- LuSCl (space group #59): r²SCAN+D4 magnetic moment per atom 0.00 μB/atom
- Li2ZnGa (space group F-43m): r²SCAN+rVV10 magnetic moment per atom 0.00 μB/atom
- KICl4 (space group I4/mcm): r²SCAN+rVV10 magnetic moment per atom 0.00 μB/atom
- TaNb2 (space group #139): r2SCAN magnetic moment per atom 0.00 μB/atom
- Rb3KI4 (space group Pm-3m): r²SCAN+rVV10 magnetic moment per atom 0.00 μB/atom
- CaGeO3 wollastonite (space group #2): r²SCAN+rVV10 magnetic moment per atom 0.00 μB/atom
- Nb4CoGe3 (space group I4/mcm): r2SCAN (remark: the magnetic order is undecided) magnetic moment per atom 0.00 μB/atom
- LiScCuZn (space group F-43m): PBE magnetic moment per atom 0.00 μB/atom
- ZrBeP2 (space group #156): r2SCAN magnetic moment per atom 0.00 μB/atom
- Sr(BF4)2 (space group #225): r²SCAN+rVV10 magnetic moment per atom 0.00 μB/atom
- PtUO4 (space group Immm): r²SCAN+D4 magnetic moment per atom 0.00 μB/atom
- KTi3Bi3Te (space group #69): r2SCAN magnetic moment per atom 0.00 μB/atom
- Li3Pt (space group #194): r2SCAN magnetic moment per atom 0.00 μB/atom
- HgInGaSe2 (space group #156): r²SCAN+rVV10 magnetic moment per atom 0.00 μB/atom
- Tl3BiSnSe4 (space group P3m1): r2SCAN magnetic moment per atom 0.00 μB/atom
- Cu3Ga3Se4S2 (space group #21): HSE06 magnetic moment per atom 0.00 μB/atom
- NaLaO2 (space group P4/nmm): r2SCAN magnetic moment per atom 0.00 μB/atom
- Mg4HfAl3B4 (space group #187): r2SCAN magnetic moment per atom 0.00 μB/atom
- Zr2Ge (space group #140): r2SCAN magnetic moment per atom 0.00 μB/atom
- Hg2GeF6 (space group R3m): r2SCAN magnetic moment per atom 0.00 μB/atom
- Ga3Nb3Si2O13 (space group #189): r2SCAN magnetic moment per atom 0.00 μB/atom
- Li2LuNi (space group Cmcm): r2SCAN magnetic moment per atom 0.00 μB/atom
- ordered GeI0.5Cl1.5 (space group #8): r²SCAN+rVV10 magnetic moment per atom 0.00 μB/atom
- CaInGa (space group #62): r2SCAN magnetic moment per atom 0.00 μB/atom
- Mg2Tl (space group #189): r2SCAN magnetic moment per atom 0.00 μB/atom
- LaTh2NiSi (space group Amm2): r2SCAN magnetic moment per atom 0.00 μB/atom
- NaOH (space group Imm2): r2SCAN magnetic moment per atom 0.00 μB/atom
- Cu2BeAl (space group Fm-3m): r2SCAN magnetic moment per atom 0.00 μB/atom
- SrAu2O4 (space group #88): r2SCAN magnetic moment per atom 0.00 μB/atom
- ThBeSi3 (space group #107): r2SCAN magnetic moment per atom 0.00 μB/atom
- YMo2Si2C (space group #123): r2SCAN magnetic moment per atom 0.00 μB/atom
- CaMnZnAs2 (space group #156): r2SCAN magnetic moment per atom 0.00 μB/atom